First-principles data

crystal, symmetry, method, remark, result
Hg4AsP7, P1, PET-OMat-S (machine-learned potential), -, VRH shear modulus G 25.06 GPa; Young's modulus (Voigt–Reuss–Hill average) 64.54 GPa; ω_max(Γ) of the simulation cell 438.2 cm-1; ΔE_mix vs. Pna21 HgP2 and Pna21 HgAs2 7.888 meV per atom; VRH Poisson's ratio 0.287; longitudinal wave velocity of the polycrystalline aggregate 3.682 km/s
Sr2Cu2GeSi, P4mm, PET-OMat-S (machine-learned potential), -, VRH shear modulus G 29.01 GPa; Young's modulus (Voigt–Reuss–Hill average) 71.61 GPa; stiffness matrix element C11 100.6 GPa; stiffness matrix element C12 20.77 GPa; stiffness matrix element C13 30.53 GPa; stiffness matrix element C33 53.15 GPa
Sc2NiAl, P4/mmm, MACE-MPA-0 (machine-learned potential), -, VRH shear modulus G 35.64 GPa; Young's modulus (Voigt–Reuss–Hill average) 92.44 GPa; stiffness matrix element C11 136.4 GPa; stiffness matrix element C12 58.45 GPa; stiffness matrix element C13 67.07 GPa; stiffness matrix element C33 70.98 GPa
TiVCSi, Pmm2, PET-MAD-S 1.6 (machine-learned potential), doubtful: the cell is unstable against strain in DFT, VRH shear modulus G 70.68 GPa; Young's modulus (Voigt–Reuss–Hill average) 184.3 GPa; VRH Poisson's ratio 0.304; longitudinal wave velocity of the polycrystalline aggregate 7.419 km/s; transverse wave speed c_T in a polycrystalline solid 3.939 km/s; elastic Debye temperature θ_D 562.4 K